Calculated properties

- thermal Ni(CH2CHCH2)2–Si2Cl6–H2 ALD of NiSi onto a NiSi(010) slab terminated by both Ni and Si (axes b < a < c), doses: 10 Pa for 2 s then 100 Pa for 10 s then 100 Pa for 10 s, with 5 s purges: a mean-field microkinetic model on r2SCAN+rVV10//rev-vdW-DF2 (worse than guessing on published processes) (remark: this model missed its lab check; growth from the precursor alone may be false; the precursor already loosens a ligand as it lands; the model has no sink for the precursor's carbon, so any that stays limits growth; saturation is unsure, as dense layers rebuild the surface; no growth of NiSi, with solid C favoured; that may be false, as this functional puts deposition too far uphill; not yet steady; deposition starts late, within 200 more cycles) net number of Ni atoms deposited per unit area per cycle at 200 °C 0.043 atoms/nm², net number of Si atoms deposited per unit area per cycle at 200 °C 0.017 atoms/nm²
- (110)-oriented Si with an otherwise H-saturated surface, reaction PH2* + H* → PH* + H2(g) (elimination from an adsorbed fragment; the group's H leaves with the other site's H) at two bonded surface atoms (Ge-PH2 and Ge-H), calculated in a cell of 1.25 square nanometers: HSE06-D3(BJ)//r2SCAN+rVV10 (remark: not checked against measurements) energy barrier 2.16 eV, overall activation energy (maximum energy increase from any state to any later state, including desorption) 2.16 eV
- BN (F-43m), C on N's site next to C on N's site, charge -1, spin 1/2, about C2v symmetry, nucleus: N with 4 B at 1.55 to 1.58 Å, 2.56 Å from the atom with the most spin, mean of 4 alike: HSE06 l = 1 component of the spin population in the atom's PAW sphere 0.009 electrons
- subsurface interstitial O under the Si-terminated C49-TiSi2(021) surface, axes a < c < b, the most weakly bound atom of an adsorbed layer of 4.9 O atoms/nm² (4 per cell), with the others left on the surface, most stable site up to 2.37 Å deep: BEEF-vdW on rescaled rev-vdW-DF2 geometries (remark: the same calculation in rev-vdW-DF2 missed its lab check on pure metals; the real surface would probably be partly covered by its own adatoms) E − E(O on surface) 2.01 eV
- the reaction Ir(EtCp)(chd)* → Ir(chd)* + (EtCp)* on Ir(211) precovered with 5.5 H per nm², 1.82 nm² cell, chd: 1,3-cyclohexadiene: harmonic transition-state theory on RPBE//rev-vdW-DF2 (remark: an adsorbate's ring lies on the surface, and has nearly left its metal; may be too fast, as any rise to the separated fragments isn't counted) log10 k_fwd (s⁻¹) at 200 °C 11.7, log10 k_fwd (s⁻¹) at 300 °C 12.0, log10 k_fwd (s⁻¹) at 400 °C 12.2
- cubic SiC (F-43m), one-dimensional strain normal to (100), laterally clamped: r²SCAN true stress σ at a tensile strain of 18% 64.0 GPa, true stress σ at a tensile strain of 21% 72.1 GPa, true stress σ at a tensile strain of 24% 79.3 GPa, true stress σ at a tensile strain of 27% 85.5 GPa, true stress σ at a tensile strain of 30% 90.8 GPa
- amorphous SiO2 on amorphous InGaZnO4, Zn atom (bonded to 4 O at 1.94 to 2.22 Å and 1 Cl at 2.43 Å; bonded to the added Cl; 0.2 Å into the amorphous InGaZnO4 from the interface) at an O vacancy with added Cl (charge +1; 2.5 Å into the amorphous InGaZnO4 from the interface) in a stack: HSE06 ΔSCF (remark: atoms' shifts narrowly missed their lab check; one small model of the interface; includes a wider rearrangement of the stack) Zn 2p BE shift vs. the same atom without the defect 0.71 eV
- splitting of chemisorbed Co(CH2CHCH2) into a cobalt adatom and adsorbed CH2CHCH2 on CoSi2(110) with a mixed cobalt/silicon termination: harmonic transition-state theory on optB88-vdW//rev-vdW-DF2 (remark: the same calculation in rev-vdW-DF2 missed its lab check on barriers) log10 k_fwd (s⁻¹) at 200 °C 7.2, log10 k_fwd (s⁻¹) at 300 °C 8.2, log10 k_fwd (s⁻¹) at 400 °C 9.0, log10 of the reverse rate constant in s⁻¹ at 300 °C, per site at unit coverages 5.2
- Ni(EtCp)2 adsorbed on Al/Ni-terminated NiAl(110) precovered with 4.9 C2H5 per nm², 1.64 nm² of surface per periodic cell: r2SCAN+rVV10//rev-vdW-DF2 (remark: the same calculation in rev-vdW-DF2 missed its lab check on clean surfaces) adsorption energy E_ads (negative = bound) -0.79 eV, adsorption energy difference from the bare surface (positive if weaker) 0.23 eV
- C on O's site with added H near the interface of amorphous SiO2 on β-Ga2O3(-201), β-Ga2O3, 3.2 Å from interface 1: HSE06 (remark: one site in one model; the passivant doesn't stay bonded at the defect; its depth differs with its charge) total spin magnetisation in charge state +7 0.00 Bohr magnetons
- In2O3 in the amorphous state, In atom (bonded to 5 O; 2.71 Å from the defect) at interstitial H (charge +1; as a hydroxyl; nearest metals In at 2.6 Å, In at 2.7 Å, In at 2.7 Å, In at 2.9 Å and In at 2.9 Å): r²SCAN (remark: such values missed their lab check, which had only other elements; a learned potential made the glass) C_Q(¹¹⁵In) 159 MHz, quadrupolar asymmetry parameter η_Q 0.66
- O vacancy decorated with 2 H atoms in the interfacial region of SiO2 on the polar faces of GaN, a-SiO2/GaN(0001) Ga-face, interface 1, 0.7 Å into the a-SiO2: HISS (remark: one site in one model; not checked against measurements) E_bind(2 H) referenced to free atoms, positive for binding, q = +2 for both initial and final states 6.14 eV, E_bind(2 H) referenced to free atoms, positive for binding, q = +1 for both initial and final states 5.73 eV, E_bind(2 H) referenced to free atoms, positive for binding, q = 0 for both initial and final states 6.00 eV, binding energy of 2 H atoms with respect to free atoms, positive for bound, Fermi level at the middle of the GaN band gap 6.14 eV, binding energy relative to 2 free H atoms (positive if bound), Fermi level at the CBM of GaN 5.82 eV
- rutile GeO2 (P42/mnm) with a 2.08% Ce fraction on the Ge sublattice (7.5×10²⁰ cm⁻³), neutral dopant superlattice, lattice fixed at the undoped r2SCAN value, D_2h site, without SOC: TASK on r2SCAN geometries (remark: not checked against measurements) calculated band gap E_g of the undoped host 3.378 eV
- iron on the indium site near the interface of a-HfO2 on a-In3GaZn2O8, 0.7 Å from interface 2 in a-In3GaZn2O8, coordinated by 6 O: HISS (remark: one site in one model; shallow levels aren't counted; includes a wider rearrangement of the stack) stable charge state at the a-In3GaZn2O8 VBM 2 e, q at E_F = E_CBM of amorphous In3GaZn2O8 -1 e
- ZnO, nearest-neighbor Cu_Zn–Si_Zn pair, charge +2, spin 1/2, about C1 symmetry, nucleus: Cu with 3 O at 1.88 to 1.89 Å, part of the defect and with the most spin: HSE06 (remark: not checked against measurements) ⁶³Cu quadrupole coupling constant C_Q 81.2 MHz, electric field gradient asymmetry parameter 0.46
- rock-salt ZrN (Fm-3m), Sn migration by the vacancy mechanism, path: the lowest for long-range travel, on Zr's site, paired with a vacancy of Zr: r²SCAN (remark: a rival form or path lies close; not checked against measurements) migration volume (positive if pressure raises the barrier) 11.3 Å^3, strain derivative of the migration barrier for biaxial strain in the (001) plane (tensile positive), minimum over orientations -327 meV/%, highest slope of migration energy vs. tensile biaxial strain in the (001) plane among hop orientations -275 meV/%, minimum strain derivative of the migration barrier over orientations, uniaxial stress along [100] (tensile strain positive) -135 meV/%, upper limit over orientations of the slope of hopping barrier versus tensile strain, uniaxial loading along [100] -92 meV/%
- LaAlO3 in the amorphous state, reaction Al-O + NH3 → Al-NH2 + H-O of one molecule with one Al-O bond, at a representative 1.81 Å Al–O bond, attacked Al coordinated by 4 O, leaving O by 2 Al and 2 La at 94°, 97° and 158° to the bond: rev-vdW-DF2 on r2SCAN+rVV10 geometries (remark: the same calculation in r2SCAN+rVV10 missed its lab check on reaction energies; a learned potential made the glass; other bonds change too; the search is unsure in glasses with a metal; the attacked bond doesn't fully break; the search may have missed a lower form) ΔE_rxn (vs. free molecule + empty glass, negative = favourable) 2.13 eV
- wurtzite BeO (P6_3mc), F_O center, M_tot = 0 μ_B at q = -1, M_tot = 1 μ_B at q = -2: DD-r2SCAN (remark: one charge is never the lowest (negative U); such barriers missed their lab check, and real ones can be far lower) classical barrier for electron capture at charge state -1 (configuration-coordinate diagram) 0.10 eV, nonradiative electron capture barrier in the Marcus approximation, charge state -1 before capture 0.09 eV
- α-Al2O3 (R-3c), Hf migration by the interstitial mechanism, path: the lowest for long-range travel along one line, charge +2: HSE06 (remark: not checked against measurements) activation energy for migration 2.76 eV, migration volume (positive if pressure raises the barrier) 0.5 Å^3, strain derivative of the migration barrier for biaxial strain in the (001) plane (tensile positive) -85 meV/%, minimum strain derivative of the migration barrier over orientations, uniaxial stress along [100] (tensile strain positive) -89 meV/%, upper limit over orientations of the slope of hopping barrier versus tensile strain, uniaxial loading along [100] 28 meV/%
- ZrHfO4 (Pc), Cr_Hf center, M_tot = 3 μ_B at q = -1, M_tot = 4 μ_B at q = -2: DD-r2SCAN (remark: such values missed their lab check) Franck–Condon energy E_FC in final charge state -1, from the ground-state geometry of initial charge state -2 1.48 eV, Huang–Rhys factor in charge state -1, starting from the geometry of charge state -2 30, accepting-mode phonon energy ħΩ for charge state -1, along the -1/-2 configuration coordinate 45 meV, Franck–Condon energy E_FC in final charge state -2, from the ground-state geometry of initial charge state -1 1.45 eV, Huang–Rhys factor in charge state -2, starting from the geometry of charge state -1 36, accepting-mode phonon energy ħΩ for charge state -2, along the -1/-2 configuration coordinate 36 meV
- a shorted capacitor of wurtzite Al0.67Sc0.33N (0001) between Ti-ended TiN(111) electrodes, 8 cation planes thick, ordered alloy with zigzag chains of the rarer cation, rock-salt TiN strained to fit the film, abrupt single-domain model, with 1/3 N removed and 1/3 O added for each outermost cation at its top interface, polarized away from the top interface: PBEsol with a finer k-mesh on r2SCAN+rVV10 geometries (remark: the same calculation in HSE06 missed its lab check; the electrode is strained by up to 5.6%; a band edge may be pinned at the Fermi level) n-type SBH (polarization away from the interface) 0.25 eV, electron Schottky barrier height with polarization pointing toward the interface 1.54 eV, hole barrier height for polarization directed away from the interface 2.70 eV, depth of the valence-band maximum below the electrode Fermi level (P toward the interface) 1.40 eV
- amorphous In-Ga oxide (In:Ga = 1:1), O atom (bonded to 3 In; 3.27 Å from the defect) at an O vacancy (charge 0; the missing O was bonded to 3 In and 1 Ga; nearest metals Ga at 1.6 Å, In at 2.1 Å, In at 2.6 Å, In at 2.6 Å and Ga at 3.6 Å): r²SCAN (remark: such values missed their lab check; a learned potential made the glass) ¹⁷O quadrupolar coupling constant C_Q 4.34 MHz, quadrupolar asymmetry parameter η_Q 0.55
- initially clean Ru(10-10) with 2.2 O atoms added per nm², recoil ejection of O from the surface, single trajectory, topmost O bonded to 3 Ru atoms of the slab and given 6.315 eV of kinetic energy along the outward normal, 0.92 nm² supercell, T = 0 K: r2SCAN molecular dynamics rise in potential energy 6.38 fs into the simulation 1.37 eV, rise in potential energy 14.24 fs into the simulation 3.47 eV, rise in potential energy 24.53 fs into the simulation 4.49 eV, rise in potential energy 37.46 fs into the simulation 5.06 eV, rise in potential energy 55.93 fs into the simulation 5.42 eV, rise in potential energy 76.79 fs into the simulation 5.60 eV
- an O vacancy with 2 N in place of 2 O beside it near the interface of amorphous Al2O3 on amorphous SiO2, 1.2 Å into the amorphous Al2O3 from interface 1: HSE06 (remark: one site in one model; the glass itself may hold the carrier; this method missed its lab check) (+3/+2) charge transition level above the VBM of amorphous Al2O3 0.09 eV
- tetragonal MoSi2 (I4/mmm), F trapped at a vacancy of Mo, Mo vacancy creation plus F insertion beside 1 Si, chemical potentials set by F2 gas and pure molybdenum: RPBE on rescaled r2SCAN geometries (remark: not checked against measurements; vacancy energies converge slowly with the cell's size in this crystal) dissolution energy neglecting zero-point vibrations 2.26 eV, ZPE-corrected solution energy (ZPE from r2SCAN) 2.30 eV
- Al (Fm-3m), randomly placed Pt atoms on Al sites, 2.9 per 100 lattice sites: r2SCAN on PBEsol geometries Fermi-level DOS per atom 0.36 states/(eV atom)
- S-doped wurtzite ZnO (8.33% anion substitution), Zn48O44S4 supercell, zero stress: r2SCAN+rVV10 (remark: not checked against measurements) lattice parameter a 3.268 Å, unit-cell parameter c 5.278 Å
- Ge, nearest-neighbor Si_Ge–Li_i pair, at the measured lattice, charge +1, C2v symmetry, local vibrational mode: the 5th highest of 6, shared by the defect's Si and Li: r²SCAN wave number within the harmonic approximation 358 cm^-1, ω_harm (⁶Li substituted for ⁷Li at the defect Li) 366 cm^-1, wavenumber ν̃ in the harmonic approximation (Si-30 replacing Si-28 on the defect's Si site) 353 cm^-1
- O vacancy in the near-interface region of SiO2 on polar-face Al0.25Ga0.75N, depth 1.8 Å in a-SiO2 from interface 2 (N-face Al0.25Ga0.75N (000-1) against SiO2), site coordinated by 1 Ga and 1 Si: HSE06 (remark: one site in one model; the defect moves or rebonds away from this site; not converged with the cell's size; this method missed its lab check) Fermi level position above the Al0.25Ga0.75N VBM where the stable charge state changes between +2 and 0 2.19 eV, depth of the (+2/0) level below the Al0.25Ga0.75N conduction band minimum 1.53 eV, (+2/0) charge transition level above the VBM of amorphous SiO2 3.05 eV, thermodynamic transition level (+2/0), energy below the conduction band minimum of amorphous SiO2 4.42 eV
- the reaction MoO(acac)2(OH)* + H* → MoO(acac)2* + H2O* on Mo(111), acac: acetylacetonate: r2SCAN+rVV10//rev-vdW-DF2 (remark: the same calculation in rev-vdW-DF2 missed its lab check; close to its periodic image, so may depend on the cell's size; the barrier may be far too high, as the path may not begin at the reactant's lowest pose; only an estimate, as no saddle converged) activation barrier from reactants adsorbed at infinite separation 2.99 eV
- inward diffusion of F at the Al-terminated gamma-TiAl(110) surface, indices of the four-atom cell, the most weakly bound atom of an adsorbed layer of 10.2 F atoms/nm² (7 per cell), with the others left on the surface, from its most stable site up to 2.15 Å deep to that 2.15 to 5 Å deep: r2SCAN+rVV10 on rescaled rev-vdW-DF2 geometries (remark: not checked against measurements; the slab may have a lower magnetic state; metastable, as a structure with another adatom moved lies lower; a whole plane shifted sideways, so it may depend on the slab's size; not the effective barrier, as the route passes a lower minimum that would trap the atom) energy of the saddle point relative to the starting site, without zero-point energy 0.61 eV
- cubic BeTe (F-43m), under [111] uniaxial tensile stress: r²SCAN Be-Te bond length (most elongated bond of this type) under a tensile strain of 12.5% 2.773 Å, Be-Te bond length (most elongated bond of this type) under a tensile strain of 15% 2.885 Å